CaSc₂AlO (space group P4/mmm, #123)
functional: PBEsol
remark: without LO-TO splitting
top optical phonon: 466 cm-1